First-principles data

AgCuSe [P63/mmc]; HSE06; DOS within ~0.2 eV of EF 0.014 states/eV per atom